Simulation summary

- Cr4MnGa (C2/m, No. 12): r²SCAN with spin–orbit coupling anisotropy constant K 0.11 MJ/m³, magnetocrystalline anisotropy energy 0.011 meV per magnetic atom